formula  symmetry  case  theory  atomic volume [A^3/atom]
HfSi$_{5}$C$_{3}$Ge$_{3}$  P3m1  -  r²SCAN  15
La$_{9}$Fe$_{2}$Sn$_{3}$  P$\bar{3}$m1  -  SG4  29
Bi$_{2}$O$_{2}$Te  I4/mmm  +0.5% uniaxial strain along [110]  PET-OMAD-S (machine-learned potential)  20
Cs$_{2}$Rb$_{2}$KCuAs$_{2}$  R$\bar{3}$m  -  MACE-MPA-0 (machine-learned potential)  37